Simulation summary

Formula & Symmetry & Theory & Result \\
\hline
trigonal YMgAu₂Al₂ & P-3m1, no. 164 & DFT (r2SCAN) & absorption of a small sphere in water (400 to 700 nm) 21 μm²/μm³; absorption of a small sphere in water (700 to 1350 nm) 5.6 μm²/μm³ \\
hexagonal LiCe₂In₃ & P6₃/mmc, no. 194 & DFT (r2SCAN) & magnetic moment 0.00 μB/atom \\
PbCdI2Br2 & C2/m & hybrid DFT (HSE06) & calculated band gap 3.35 eV \\
trigonal Cs₂AgNpI₆ & P-3m1, no. 164 & r²SCAN+U & site moments (Np) 3.85 μB \\
tetragonal SrTiPt₂Zn & I-4m2, no. 119 & DFT (r2SCAN) & unscreened plasma energy of free electrons 2.89 eV; least unscreened plasma energy over polarisations 2.38 eV; lowest plasmon 10.42 eV; sunlight absorbed by an opaque piece 49 %; daylight through a 10 nm film 30 %; width of hyperbolic range 0.00 eV \\
orthorhombic NiPd₃Sb₂ & Ibam, no. 72 & hybrid DFT (HSE06) & calculated band gap 0.00 eV \\
Pd2AgAu & P4/mmm & DFT (r2SCAN) & formation energy -0.10 eV/atom \\
monoclinic Mn₅Fe & C2/m, no. 12 & DFT (r2SCAN) & magnetic moment 0.00 μB/atom \\
monoclinic ScHf₅ & Cm, no. 8 & DFT (r2SCAN) & mean interband ε2 from 800 to 2500 nm 34 \\
Sc4Ru2CuSn & R-3m & DFT (r2SCAN) & states at the Fermi level 0.54 per eV per atom \\
triclinic InPuSn₂Cl₈ & P-1, no. 2 & r²SCAN+rVV10 & electron mass (at 2° from [1−10]) 6.4 m_e; electron mass (at 9° from [110]) 33 m_e \\
triclinic VO(S₂O₇)(SO₄) & P-1, no. 2 & r²SCAN+rVV10 & shear modulus 17.6 GPa; Young's modulus 41.8 GPa; Poisson ratio 0.19; density 2.80 g/cm³; hydrostatic bulk modulus 15.5 GPa; universal anisotropy index 5.1 \\